Within r2SCAN+rVV10, Cs2TlSb2Cl9 (space group P-3m1) is found to have a formation energy from the elements of -1.52 eV atom⁻¹.
HfVMn (space group Amm2) was studied in DFT-r2SCAN, where its formation energy from the elements equals -0.13 eV atom⁻¹.
SrSn₅ (space group Immm, orthorhombic) was studied in DFT-r2SCAN, where its formation energy from the elements equals -0.23 eV atom⁻¹.
VSn₂ (space group P6₂22, hexagonal) was studied in DFT-r2SCAN, where its formation energy from the elements equals 0.14 eV atom⁻¹.
Fr₃Na(O₂)₄ (space group I4̄2m, tetragonal) was studied in DFT-r2SCAN, where its formation energy from the elements equals -0.84 eV atom⁻¹.
Na₄PaNp₃N₈ (space group R3̄m, rhombohedral) was studied in DFT-r2SCAN, where its formation energy from the elements equals -1.20 eV atom⁻¹.
Within DFT-r2SCAN, RhIr5Ga6 (space group Cmmm) is found to have a formation energy from the elements of -0.48 eV atom⁻¹.
Within r2SCAN+rVV10, LiAg₂IrCl₈ (space group P2/m, monoclinic) is found to have a formation energy from the elements of -0.90 eV atom⁻¹.
C₁₂H₁₁NO₇ (space group P1̄, triclinic) was studied in r2SCAN+rVV10, where its formation energy from the elements equals -0.31 eV atom⁻¹.
Within r2SCAN+rVV10, La₄As₂PSe (space group P2/m, monoclinic) is found to have a formation energy from the elements of -1.99 eV atom⁻¹.
Within r2SCAN+U, NaCoPO4 (space group Pnma) is found to have a formation energy from the elements of -2.23 eV atom⁻¹.
Within DFT-r2SCAN, La₂MgNi₄Sb₃ (space group P4̄m2, tetragonal) is found to have a formation energy from the elements of -0.70 eV atom⁻¹.
Within DFT-r2SCAN, SrSc₂Pt₉ (space group R3̄m, rhombohedral) is found to have a formation energy from the elements of -0.82 eV atom⁻¹.
Within DFT-r2SCAN, Cd3GeO5 (space group P4/nmm) is found to have a formation energy from the elements of -1.48 eV atom⁻¹.
NiSb(PO₄)₂ (space group P2₁/m, monoclinic) was studied in r2SCAN+U, where its formation energy from the elements equals -1.97 eV atom⁻¹.
Sc₃Ag₂ (space group I4/mmm, tetragonal) was studied in DFT-r2SCAN, where its formation energy from the elements equals -0.20 eV atom⁻¹.
Within DFT-r2SCAN, BaMg₃Ga (space group P2₁/m, monoclinic) is found to have a formation energy from the elements of -0.20 eV atom⁻¹.
Within r2SCAN+rVV10, PbNpBr₆ (space group C2/m, monoclinic) is found to have a formation energy from the elements of -1.39 eV atom⁻¹.
Within DFT-r2SCAN, K₂GeF₄ (space group Cmcm, orthorhombic) is found to have a formation energy from the elements of -2.68 eV atom⁻¹.
RbFe(CO₃)₂ (space group R3̄, rhombohedral) was studied in r2SCAN+U, where its formation energy from the elements equals -1.74 eV atom⁻¹.
Cu₂PdTe₄ (space group Imma, orthorhombic) was studied in DFT-r2SCAN, where its formation energy from the elements equals -0.13 eV atom⁻¹.
Within DFT-r2SCAN, Ca₂PF (space group Pmmn, orthorhombic) is found to have a formation energy from the elements of -2.41 eV atom⁻¹.
Within DFT-r2SCAN, TiPdZn (space group P6₃/mmc, hexagonal) is found to have a formation energy from the elements of -0.52 eV atom⁻¹.
Y₂Pt₃Si₅ (space group Ibam, orthorhombic) was studied in DFT-r2SCAN, where its formation energy from the elements equals -1.02 eV atom⁻¹.
Mg₂NiIr (space group P4/mmm, tetragonal) was studied in DFT-r2SCAN, where its formation energy from the elements equals -0.25 eV atom⁻¹.
Within r2SCAN+rVV10, Cd₃In₂Te₆ (space group C2, monoclinic) is found to have a formation energy from the elements of -0.48 eV atom⁻¹.
Within r2SCAN+rVV10, Cs₄BrCl₃ (space group Cmmm, orthorhombic) is found to have a formation energy from the elements of -2.23 eV atom⁻¹.
Sr₃Rh₂Pd₂Sb₄ (space group P3̄m1, trigonal) was studied in r2SCAN+rVV10, where its formation energy from the elements equals -0.82 eV atom⁻¹.
Within DFT-r2SCAN, Zr₃Mn₂Ag (space group P4/mmm, tetragonal) is found to have a formation energy from the elements of -0.04 eV atom⁻¹.
LiCu₃MnTe₄ (space group P4̄3m, cubic) was studied in DFT-r2SCAN, where its formation energy from the elements equals -0.33 eV atom⁻¹.
LaMg₅Ag₂ (space group Immm, orthorhombic) was studied in DFT-r2SCAN, where its formation energy from the elements equals -0.17 eV atom⁻¹.
Within DFT-r2SCAN, Zr₁₂PtIn₃ (space group P4/mmm, tetragonal) is found to have a formation energy from the elements of -0.33 eV atom⁻¹.